Q: What does DFT-PBE give for Hf3Si3N8 (Imm2)?
A: The conduction-band effective mass is 0.46 m₀.

Task: estimate the DFT-r2SCAN result for ordered In0.75Al0.125Ga0.125Te (Amm2).
Answer: conduction-band effective mass 0.25 m₀